Simulation summary

DD-PBE0 on HSE06 geometries gives Au on In's site in bixbyite In2O3 (Ia-3) (charge +1, spin 1/2, on the In site with 6 O at a mean 2.18 Å, about Ci symmetry, nucleus: In with 6 O at 2.12 to 2.27 Å, 3.35 Å from the atom with the most spin, mean of 2 alike) (remark: this charge is never the stable one; the isotropic part lacks core polarization) an isotropic ¹¹⁵In hyperfine coupling a of -10.6 MHz and an axial ¹¹⁵In hyperfine coupling b (A∥ = a + 2b) of 0.10 MHz.